{"compound": "SrRhBi", "space_group": "P2₁/m, No. 11", "system": "(010) facet, 9.0-Å-thick slab", "method": "optB88-vdW", "work function Φ [eV]": 3.70}
{"compound": "MgCdZn4S6", "space_group": "R3", "system": "neutral S vacancy (next to 1 Cd, 1 Mg and 2 Zn), 48-atom cell, from the pure elements", "method": "HSE", "remark": "doubtful: it includes the strain energy of another functional's geometry", "E_form [eV]": 3.13}
{"compound": "Ta₃Mo₃C₄", "space_group": "P4mm, No. 99", "system": "neutral V_Ta center (site 2 of 3), supercell of 40 atoms", "method": "WC", "density of electronic states g(E) within roughly 0.4 eV on either side of the Fermi level [states/eV per atom]": 0.483}
{"compound": "In₃AsS₂", "space_group": "Immm, No. 71", "system": "neutral V_As center, supercell of 30 atoms", "method": "HSE", "density of electronic states g(E) within roughly 0.4 eV on either side of the Fermi level [states/eV per atom]": 0.207}
{"compound": "Ru₁₆SiGe", "space_group": "C2/m, No. 12", "method": "SOGGA", "density of electronic states g(E) within roughly 0.4 eV on either side of the Fermi level [states/eV per atom]": 0.943}
{"compound": "FeIr₂", "space_group": "C2/m, No. 12", "system": "(100) facet, 9.3-Å-thick slab", "method": "GGA-PBEsol", "remark": "not the ground state", "mean NN distance [Å]": 2.521, "extent of the slab's atomic coordinates along the surface normal [Å]": 7.954, "shortest nearest-neighbor distance [Å]": 2.501}
{"compound": "Hf₄GeC₂P", "space_group": "P6̄m2, No. 187", "system": "(112̄0) facet, 6.6-Å-thick slab", "method": "GGA-PBEsol", "surface formation energy [J/m²]": 2.49}
{"compound": "NbAuSe2", "space_group": "P63/mmc", "system": "(11-20) surface, 8.5 Å film", "method": "HSE", "remark": "doubtful: it includes the strain energy of another functional's geometry", "surface formation energy [J/m²]": 0.98}
{"compound": "Ni₇Cu₂", "space_group": "P3̄1m, No. 162", "system": "(112̄0) facet, 4.3-Å-thick slab", "method": "HSE", "remark": "doubtful: it includes the strain energy of another functional's geometry", "surface formation energy [J/m²]": 1.53}
{"compound": "MnFe₆Al₅", "space_group": "Cmmm, No. 65", "system": "(010) facet, 6.0-Å-thick slab", "method": "SCAN+rVV10", "remark": "doubtful", "work function Φ [eV]": 4.71}
{"compound": "MgCd3Zn2Te5Se", "space_group": "Cm", "method": "MACE-MPA-0 (machine-learned potential)", "Voigt–Reuss–Hill shear modulus [GPa]": 14.29, "Young's modulus E in the Hill approximation [GPa]": 38.09, "ω_max(Γ) of the simulation cell [cm^-1]": 229.8, "energy relative to the composition-weighted average of MgCd₃Zn₂Se₆ and MgCd₃Zn₂Te₆ in their Cm forms [meV per atom]": 22.88, "ν_VRH": 0.332, "longitudinal sound speed in the polycrystalline material [km/s]": 3.349}
{"compound": "Cu2HgSnS4", "space_group": "I-42m", "system": "Al substituting for Cu, 1 in 8", "method": "HSE", "calculated highest occupied to lowest unoccupied eigenvalue gap [eV]": 0.000}
{"compound": "InGa₃TeSe₃", "space_group": "P1, No. 1", "system": "neutral V_Ga center (site 5 of 6), 32-atom supercell, elemental reference states", "method": "r2SCAN+D3(BJ)-ATM+SOC", "remark": "doubtful: it includes the strain energy of another functional's geometry", "E_form [eV]": 2.42}
{"compound": "Pt₃Cu₄", "space_group": "R3, No. 146", "method": "HSE", "density of electronic states g(E) within roughly 0.4 eV on either side of the Fermi level [states/eV per atom]": 0.423}
{"compound": "ScAlGa₂Nb₄O₁₆", "space_group": "P1, No. 1", "method": "HSE", "calculated band gap [eV]": 4.72}
{"compound": "wurtzite SiGe", "space_group": "P6₃mc, No. 186", "method": "DFT-LDA", "mean atomic volume [Å3/atom]": 21.1}
{"compound": "Ca₇CuPt₂O₁₂", "space_group": "C2, No. 5", "system": "Bi_Pt center, 1 out of 4", "method": "HSE", "remark": "doubtful: the cell isn't fully relaxed", "calculated maximum gap around the Fermi energy [eV]": 2.612, "calculated highest occupied to lowest unoccupied eigenvalue gap [eV]": 2.612, "net spin magnetic moment per cell [Bohr magnetons]": 1, "largest local magnetic moment (spin contribution) [Bohr magnetons]": 0.707}
{"compound": "Sc₃Cu₂Al", "space_group": "P4/mmm, No. 123", "method": "GGA-PBEsol", "incompressibility [GPa]": 92}
{"compound": "RbAgO₂", "space_group": "C2/c, No. 15", "system": "(100) facet, 6.5-Å-thick slab", "method": "r2SCAN+D3(BJ)", "surface formation energy [J/m²]": 0.37}
{"compound": "CsAcCl₄", "space_group": "Fd3̄m, No. 227", "method": "HSE", "mean atomic volume [Å3/atom]": 34.9}
{"compound": "RbNbOBr4", "space_group": "No. 5", "system": "potassium atom occupying a rubidium lattice site, 1 in 4", "method": "r2SCAN+D3(BJ)", "lattice parameter a [Å]": 13.19, "lattice constant b [Å]": 4.041, "unit-cell parameter c [Å]": 7.772, "mean dopant-site bond length (CN = 8) [Å]": 3.390, "ΔV/V (per-atom volumes) [%]": -0.962}
{"compound": "NbMoSe₄", "space_group": "Pmma, No. 51", "method": "BEEF-vdW", "density of electronic states g(E) within roughly 0.4 eV on either side of the Fermi level [states/eV per atom]": 0.594}
{"compound": "DyRh₂Si₂", "space_group": "I4/mmm, No. 139", "system": "(100) facet, 4.0-Å-thick slab", "method": "GGA-PBEsol", "largest local magnetic moment (spin contribution) [Bohr magnetons]": 4.594}
{"compound": "Ge₂Bi₂Te₅", "space_group": "R3m, No. 160", "method": "r2SCANh", "calculated maximum gap around the Fermi energy [eV]": 0.596, "calculated highest occupied to lowest unoccupied eigenvalue gap [eV]": 0.596}